Q: What does r²SCAN+rVV10 give for EtOH adsorbed on Cu(100), with half a layer of Cl in fourfold hollows (c(2×2)) (coverage 0.99 per nm², intact)?
A: The surface deformation energy is 0.01 eV, the distortion energy of the adsorbate, E$_{dist}$,ads is 0.00 eV, the interaction term of the adsorption energy, with adsorbate and surface in their deformed geometries is -0.30 eV and the adsorption energy contribution from nonlocal vdW correlation is -0.19 eV.

Task: estimate the r²SCAN on HSE06 geometries result for a defect pair of a Si atom occupying a Zr lattice site and a Ti atom occupying a Zr lattice site in monoclinic ZrO$_{2}$ [P2$_{1}$/c, monoclinic] (charge +1, spin 1/2, about C1 symmetry, nucleus: Zr with 7 O at 2.04 to 2.27 Å, 2.24 Å from the atom with the most spin) (remark: a lower, rearranged state exists; the isotropic part lacks core polarization; in a test radical the isotropic part was over 25% off the all-electron value).
Answer: ⁹¹Zr dipolar hyperfine term T (A∥ = a$_{iso}$ + 2T) 0.30 MHz

Task: estimate the HISS result for a vacancy of Ti in anatase TiO2 [I41/amd] (net spin 1 μB at charge -3 and 0 μB at charge -4) (remark: one charge is never the lowest (negative U); such barriers missed their lab check, and real ones can be far lower).
Answer: classical electron trapping barrier from configuration-coordinate potential energy curves, defect charge -3 before capture 0.09 eV and Marcus electron-capture barrier, q = -3 0.12 eV

Task: estimate the ωB97M-V/C-PCM//B3LYP-D4 result for the aqueous cleavage of the Si-O bond of Si(C(CH3)3)(CH3)2-OSiH3 (a cluster model of a silylated oxide or low-k film) by HF2⁻ (extra explicit waters: 3, etchant: 1 M, mechanism: associative, path: alternative to the lowest found) (remark: this method missed its lab check).
Answer: maximum Gibbs energy rise from the reactants or any minimum to a later transition state at 25 °C 107.3 kJ/mol

Task: estimate the binary-encounter-Bethe (BEB) theory on Hartree-Fock orbitals with an ωB97M-V threshold result for gaseous MgCp(SiMe3) (name: (cyclopentadienyl)(trimethylsilyl)magnesium) (remark: not checked against measurements).
Answer: total electron-impact ionization cross section at 10 eV 1.10 Å², total electron-impact ionization cross section at 12 eV 2.68 Å², total electron-impact ionization cross section at 15 eV 5.28 Å², total electron-impact ionization cross section at 20 eV 11.2 Å², total electron-impact ionization cross section at 30 eV 19.2 Å² and total electron-impact ionization cross section at 50 eV 25.3 Å²

Q: What does r²SCAN+rVV10 give for a C atom (in C2H8N, which has no bond to the surface; bonded to 3 H and N; one of 2 alike) of reacted HNMe2 (turned into C2H8N (with H from the slab, with no bond to the surface)) on low quartz SiO$_{2}$(10-10) with 7.6 vicinal hydroxyls per nm² (adsorption density 0.76 nm⁻²) (remark: other products may be lower)?
A: The C-H bond distance is 1.09 Å, the C-N bond distance is 1.47 Å and the height relative to the topmost heavy atom of the surface before adsorption is 2.1 Å.

Task: estimate the PBEsol result for the band of the bend of OH bonded to Ga and In (the 4th highest in wavenumber of 4 such; one mode per cell) at the reacting site before the step O-H* + O-AlCl2* → (O)2AlCl* + HCl (earlier: AlCl3 monomer binds at O-H and loses Cl as HCl) on a-InGaZnO$_{4}$ surface at a coverage of 6.9 OH/nm² (slab model with a cell area of 1.2 nm²) (remark: not checked against measurements; one small patch, and a learned potential made the glass; other bonds also changed, which the equation doesn't show).
Answer: out-of-plane IR intensity per cell 0.5 km/mol

Task: estimate the r2SCAN result for Mo-doped ZnO (P63mc, 6.25% of Zn sites substituted, 2.6×10²¹ cm⁻³) (neutral-dopant supercell, cell held at the pristine r2SCAN lattice, mirror-only site symmetry, spin-orbit coupling omitted) (remark: not checked against measurements; another form is close in energy, and other methods may prefer it).
Answer: energy shift of the top of the valence band on doping, with the cores of the host atoms lined up -0.038 eV, fraction of spectral weight preserved at the valence band edge 67 %, VBM weight on Mo 0.3 %, energy of the minority-spin valence band edge relative to the majority-spin edge 0.014 eV, shift of the conduction band minimum on doping, referenced to the host atomic cores -0.104 eV and Bloch character retained by the conduction band edge 76 %